DFT results

BiTiZn (space group I4/mmm, #139), +1.8% shear strain between [110] and [001] by HSE -> N(E) within ~0.2 eV of E$_F$ 0.414 states/eV per atom, E$_{strained}$ − E$_{unstrained}$ 0.924 meV per atom, σ$_{shear}$ 0.809 GPa